Computed values

According to DFT (r2SCAN), the (0001) surface of In6WO12 (R-3) has an E<sub>vac</sub> − E<sub>VBM</sub> of 7.12 eV.
According to DFT (r2SCAN), the (011) surface of Ga2TiO5 (Cmcm) has an E<sub>vac</sub> − E<sub>VBM</sub> of 7.09 eV.
At the DFT (r2SCAN) level, a (110)-oriented Hf<sub>3</sub>Ni<sub>3</sub>Sb<sub>4</sub> surface (I-43d, cubic) (no spin) shows an E<sub>vac</sub> − E<sub>VBM</sub> of 4.67 eV.
At the DFT (r2SCAN) level, the (110) surface of barium aluminum niobate (Ba<sub>2</sub>AlNbO<sub>6</sub>) (Fm-3m, cubic) shows an E<sub>vac</sub> − E<sub>VBM</sub> of 6.06 eV.
According to r2SCAN+U, the (100) surface of Ca2FeTaO6 (P21/c) has an E<sub>vac</sub> − E<sub>VBM</sub> of 5.87 eV.
According to DFT (r2SCAN), a (010)-oriented MgSi<sub>2</sub>O<sub>5</sub> surface (Pbcn, orthorhombic) has an E<sub>vac</sub> − E<sub>VBM</sub> of 7.41 eV.
At the r2SCAN+rVV10 level, a (0001)-oriented Mg<sub>2</sub>In<sub>2</sub>SeS<sub>4</sub> surface (P-3m1, trigonal) shows an E<sub>vac</sub> − E<sub>VBM</sub> of 5.40 eV.
At the DFT (r2SCAN) level, a (010)-oriented AlGeVO<sub>5</sub> surface (Pnma, orthorhombic) shows an E<sub>vac</sub> − E<sub>VBM</sub> of 6.46 eV.
According to DFT (r2SCAN), a (010)-oriented Rb<sub>2</sub>Ce<sub>2</sub>Ti<sub>3</sub>O<sub>10</sub> surface (Cmce, orthorhombic) has an E<sub>vac</sub> − E<sub>VBM</sub> of 0.80 eV.
At the DFT (r2SCAN) level, the (110) surface of sodium orthovanadate (Na<sub>3</sub>VO<sub>4</sub>) (Pmn2<sub>1</sub>, orthorhombic) shows an E<sub>vac</sub> − E<sub>VBM</sub> of 5.13 eV.
At the DFT (r2SCAN) level, a (201)-oriented La<sub>2</sub>MgO<sub>4</sub> surface (Pbam, orthorhombic) shows an E<sub>vac</sub> − E<sub>VBM</sub> of 3.89 eV.
At the r2SCAN+rVV10 level, the (110) surface of Al<sub>2</sub>O<sub>2</sub>(CN<sub>2</sub>) (Cmc2<sub>1</sub>, orthorhombic) shows an E<sub>vac</sub> − E<sub>VBM</sub> of 7.11 eV.